DFT results

| compound | space group | theory | remark | result | experiment |
|---|---|---|---|---|---|
| As3Se2 | R-3m, no. 166 | BEEF-vdW | without LO-TO splitting | highest-frequency Γ mode without LO–TO splitting 271 cm^-1 | - |
| BiSbO4 | I41/a | DFT (r2SCAN) | - | heat of formation -1.39 eV/atom | - |
| SnGe | Imm2 | DFT (r2SCAN) | - | heat of formation 0.03 eV/atom | - |
| defect stannite zinc indium selenide | - | DFT-PBEsol | - | density 5.468 g cm⁻³; mean distance to the closest neighbouring atom 2.500 Å; a-axis length 5.738 Å; unit-cell edge length c 11.27 Å; mean distance d_avg of the 4 nearest atoms from the In site 2.600 Å | a = 5.71, c = 11.449 Å (defect zincblende, MgIn2Te4 type); ZnIn2Se4 (I-4): density 5.36 g/cm³ (direct experimental density, not x-ray) |